Formula	Space group	System	Theory	Result
rhombohedral SrAg9Sn2	R-3m, No. 166	-	r2SCAN	volume 20.8 Å³/atom
orthorhombic SrBiGaO4	Cmcm, No. 63	-	r2SCAN	elastic constant (C44) 11.4 GPa; elastic constant (C55) 27.8 GPa; elastic constant (C66) 11.1 GPa
monoclinic TlN2F	Cm, No. 8	-	r2SCAN+rVV10	electron mass within layers 0.50 m_e; electron density of states mass 0.72 m_e; effective density of conduction states at 300 K 1.5e+19 per cm³; distance to the next conduction band 1.57 eV; hole mass 2.2 m_e; hole mass within layers 1.5 m_e
trigonal CaCd(OH)2Cl2	P3m1, No. 156	-	r2SCAN+rVV10	energy above hull 5 meV/atom; cohesive energy 3.93 eV/atom; density 3.54 g/cm³
monoclinic CuNbO3	C2/m, No. 12	-	r2SCAN	mean electron mass 3.70 m_e
CuAuSb	P4/nmm	121Sb Mössbauer spectrum	r2SCAN	isomer shift against InSb (Sb) -1.72 mm/s; quadrupole coupling (Sb) 3.84 mm/s; field gradient Vzz (Sb) -8.76 ×10²¹ V/m²; field gradient's asymmetry (Sb) 0.00
monoclinic Tl2In2SnCl6	C2/m, No. 12	-	r2SCAN+rVV10	field gradient Vzz (Sn) 1.31 ×10²¹ V/m²; field gradient's asymmetry (Sn) 0.38
C3H3O3F4	C2/c	-	r2SCAN+rVV10	energy above hull 175 meV/atom; cohesive energy 4.52 eV/atom; density 2.07 g/cm³